Ge6HfNi6 in P6/mmm, No. 191 by PBEsol → atomic volume 13.1 A^3/atom
BrTeY in Pmmn, No. 59 by LDA → atomic volume 32.2 A^3/atom
MgHgGa2Al2S6Se2 in P1 by r2SCAN → atomic volume 23.3 A^3/atom
Sc2Zn2Sn in P4/mbm by r2SCAN → atomic volume 19.5 A^3/atom
Co2Cu2NiPt3 in P-1, No. 2 by MACE-MPA-0 (machine-learned potential) → atomic volume 13.3 A^3/atom
AsBaGeP in I212121, No. 24 by PBEsol+D3(BJ) → atomic volume 25.6 A^3/atom
Mo4SSe2Te5 in Cm, No. 8 by LDA → atomic volume 22.1 A^3/atom
Cr2FeMoTa2 in C2/m, No. 12 by SevenNet-0 (machine-learned potential) → atomic volume 14.5 A^3/atom